{"formula": "Ir2YGe2", "sg": "P4/nmm, #129", "xc": "vdW-DF-cx", "density of states within about 0.2 eV of the Fermi level [states/eV per atom]": 0.447}
{"formula": "Ni6PtW", "sg": "P4/mmm, #123", "xc": "PBEsol+SOC", "density of states within about 0.2 eV of the Fermi level [states/eV per atom]": 0.819}
{"formula": "MnCoPd2Ni2", "sg": "P2/m", "case": "+1.5% uniaxial strain along [010]", "xc": "HSE06", "density of states within about 0.2 eV of the Fermi level [states/eV per atom]": 0.226, "spin polarisation near the Fermi level [%]": -15.08, "largest spin moment on one atom [μB]": 4.132}
{"formula": "Ni3Ca2P", "sg": "R-3m, #166", "xc": "PBEsol+SOC", "density of states within about 0.2 eV of the Fermi level [states/eV per atom]": 0.543}
{"formula": "AgPt", "sg": "R-3m, #166", "case": "P = 2.5 GPa", "xc": "vdW-DF-cx", "density of states within about 0.2 eV of the Fermi level [states/eV per atom]": 0.706, "mean Fermi velocity [10⁵ m/s]": 5.148}
{"formula": "Pt4CoPd", "sg": "Pmmm, #47", "case": "in the PdCoNi4 lattice", "xc": "WC", "density of states within about 0.2 eV of the Fermi level [states/eV per atom]": 1.102, "spin polarisation near the Fermi level [%]": -4.25, "largest spin moment on one atom [μB]": 1.416}
{"formula": "Rh7Au", "sg": "Fm-3m, #225", "case": "[110] axis strained uniaxially by -2.4%", "xc": "HSE06", "density of states within about 0.2 eV of the Fermi level [states/eV per atom]": 1.058, "energy relative to the unstrained cell [meV/atom]": 8.928, "uniaxial stress, positive in tension [GPa]": -9.081}
{"formula": "Pt2Ni3Co5", "sg": "Amm2, #38", "xc": "HSE06", "density of states within about 0.2 eV of the Fermi level [states/eV per atom]": 0.303, "spin polarisation near the Fermi level [%]": -31.60, "largest spin moment on one atom [μB]": 2.223}
{"formula": "Au3V", "sg": "Pm-3m, #221", "case": "in the VPt3 lattice", "xc": "PBEsol", "density of states within about 0.2 eV of the Fermi level [states/eV per atom]": 0.858, "mean Fermi velocity [10⁵ m/s]": 2.665, "spin polarisation near the Fermi level [%]": 26.84, "largest spin moment on one atom [μB]": 2.522}
{"formula": "Co2Rh3Pt2", "sg": "C2/m", "xc": "HSE06", "density of states within about 0.2 eV of the Fermi level [states/eV per atom]": 0.436, "spin polarisation near the Fermi level [%]": -22.21, "largest spin moment on one atom [μB]": 2.495}
{"formula": "Pb3Ru7", "sg": "C2/m, #12", "xc": "HSE06", "density of states within about 0.2 eV of the Fermi level [states/eV per atom]": 0.470}
{"formula": "rock-salt GeC", "sg": "Fm-3m", "xc": "r2SCAN", "density of states within about 0.2 eV of the Fermi level [states/eV per atom]": 0.395, "mean Fermi velocity [10⁵ m/s]": 7.152, "energy relative to the R3m structure [meV/atom]": 925.8}
{"formula": "Co3SmB2", "sg": "P6/mmm, #191", "case": "[0001] axis strained uniaxially by -3.6%", "xc": "OFR2", "density of states within about 0.2 eV of the Fermi level [states/eV per atom]": 1.047, "spin polarisation near the Fermi level [%]": 62.69, "largest spin moment on one atom [μB]": 5.129, "energy relative to the unstrained cell [meV/atom]": 8.774, "uniaxial stress, positive in tension [GPa]": -5.728}
{"formula": "Sn2CrHf6", "sg": "P-62m, #189", "xc": "LDA", "density of states within about 0.2 eV of the Fermi level [states/eV per atom]": 0.856}
{"formula": "Ir5CoSi3", "sg": "I-4m2, #119", "xc": "r2SCAN", "density of states within about 0.2 eV of the Fermi level [states/eV per atom]": 0.869}
{"formula": "FeZr2Si2", "sg": "C2/m, #12", "case": "[001] axis strained uniaxially by -0.5%", "xc": "HSE06", "density of states within about 0.2 eV of the Fermi level [states/eV per atom]": 0.282, "energy relative to the unstrained cell [meV/atom]": 0.289, "uniaxial stress, positive in tension [GPa]": -1.319}
{"formula": "HgCdSe2", "sg": "P4/mmm, #123", "case": "in the CdHgS2 lattice", "xc": "PBEsol", "density of states within about 0.2 eV of the Fermi level [states/eV per atom]": 0.293, "mean Fermi velocity [10⁵ m/s]": 7.234, "shear modulus (Hill average) [GPa]": 36.23, "Young's modulus (Hill average) [GPa]": 99.23, "elastic constant C11 [GPa]": 173.2, "elastic constant C12 [GPa]": 129.2}
{"formula": "Ni5Lu", "sg": "P6/mmm, #191", "case": "uniaxial [0001] strain of +3%, laterally clamped", "xc": "HSE06", "remark": "doubtful: the run may have ended in a false, metastable or unconverged electronic or spin state", "density of states within about 0.2 eV of the Fermi level [states/eV per atom]": 0.354, "spin polarisation near the Fermi level [%]": -31.09, "largest spin moment on one atom [μB]": 0.856}
{"formula": "Hg2Zn2STe3", "sg": "Pmmm", "xc": "GAM", "density of states within about 0.2 eV of the Fermi level [states/eV per atom]": 0.377}
{"formula": "CoGe2", "sg": "I4/mcm, #140", "xc": "PBEsol", "density of states within about 0.2 eV of the Fermi level [states/eV per atom]": 0.425}
{"formula": "CdGe2", "sg": "R-3m, #166", "case": "in the MgGe2 lattice", "xc": "PBEsol", "density of states within about 0.2 eV of the Fermi level [states/eV per atom]": 0.318, "mean Fermi velocity [10⁵ m/s]": 10.04, "shear modulus (Hill average) [GPa]": 21.52, "Young's modulus (Hill average) [GPa]": 58.96, "elastic constant C11 [GPa]": 105.3, "elastic constant C12 [GPa]": 49.85}
{"formula": "AlNdSi2", "sg": "P-3m1, #164", "case": "biaxially strained by +1.6% in the (0001) plane", "xc": "PBEsol", "density of states within about 0.2 eV of the Fermi level [states/eV per atom]": 1.626, "spin polarisation near the Fermi level [%]": 79.74, "largest spin moment on one atom [μB]": 3.203, "energy relative to the unstrained cell [meV/atom]": 5.036, "mean in-plane stress, positive in tension [GPa]": 2.426}
{"formula": "In2NP", "sg": "P4/nmm, #129", "case": "P = 2 GPa", "xc": "HSE06", "density of states within about 0.2 eV of the Fermi level [states/eV per atom]": 0.071}
{"formula": "Cu2Au3", "sg": "P-3m1, #164", "case": "[11-20] axis strained uniaxially by +2.4%", "xc": "HSE06", "density of states within about 0.2 eV of the Fermi level [states/eV per atom]": 0.235}
{"formula": "Al3Ni2Co3Ti2", "sg": "P4mm, #99", "xc": "MN15-L", "remark": "doubtful", "density of states within about 0.2 eV of the Fermi level [states/eV per atom]": 0.456, "spin polarisation near the Fermi level [%]": 18.37, "largest spin moment on one atom [μB]": 1.735}
{"formula": "Cu3Au4Pt", "sg": "Pmmm, #47", "xc": "rVV10", "density of states within about 0.2 eV of the Fermi level [states/eV per atom]": 0.326}
{"formula": "AgAuBr5", "sg": "C2/m, #12", "case": "biaxially strained by -1.6% in the (100) plane", "xc": "r²SCAN+D3(BJ)", "density of states within about 0.2 eV of the Fermi level [states/eV per atom]": 0.239, "energy relative to the unstrained cell [meV/atom]": 2.983, "mean in-plane stress, positive in tension [GPa]": -0.972}
{"formula": "CoRuBa2O6", "sg": "Fm-3m, #225", "xc": "LDA", "density of states within about 0.2 eV of the Fermi level [states/eV per atom]": 0.887, "spin polarisation near the Fermi level [%]": 21.56, "largest spin moment on one atom [μB]": 2.632}
{"formula": "CePtSi", "sg": "P63/mmc", "case": "on the lattice of CeNiSi", "xc": "PBEsol", "density of states within about 0.2 eV of the Fermi level [states/eV per atom]": 1.045, "shear modulus (Hill average) [GPa]": 55.28, "Young's modulus (Hill average) [GPa]": 151.3, "elastic constant C11 [GPa]": 334.6, "elastic constant C12 [GPa]": 223.2, "elastic constant C13 [GPa]": 147.7}
{"formula": "Cd3SbCl3", "sg": "Pm-3m, #221", "xc": "optB88-vdW", "density of states within about 0.2 eV of the Fermi level [states/eV per atom]": 0.117, "shear modulus (Hill average) [GPa]": 19.11, "Young's modulus (Hill average) [GPa]": 50.48, "elastic constant C11 [GPa]": 95.41, "elastic constant C12 [GPa]": 22.80, "elastic constant C44 [GPa]": 12.06}
{"formula": "Au3AgIn5", "sg": "I-4m2", "xc": "r2SCAN", "density of states within about 0.2 eV of the Fermi level [states/eV per atom]": 0.324}
{"formula": "Sn2PbAu4Ag", "sg": "Pmm2, #25", "xc": "SG4", "density of states within about 0.2 eV of the Fermi level [states/eV per atom]": 0.332}